DFT results

SevenNet-0 (machine-learned potential) gives a W-on-Mo substitution (site 2 of 4) in Mo15Ta (Pm-3m) (sublattice concentration 1/30) an energy of substitution of 0.0 eV. DFT-PBEsol gives a Ti-on-Cd substitution in stannite-type CdCu2GeTe4 (sublattice concentration 1/5) (remark: doubtful) an energy of substitution of 0.2 eV. DFT-HSE06 gives Al substituting for Zn in Ir2Zn2Ga (P4/mbm) (1 in 12) an energy of substitution of -0.8 eV. BEEF-vdW predicts that a Mo-on-W substitution in WNb5C3 (P3m1) (sublattice concentration 1/4) (remark: doubtful: it includes the strain energy of another functional's geometry) has an energy of substitution of -0.1 eV.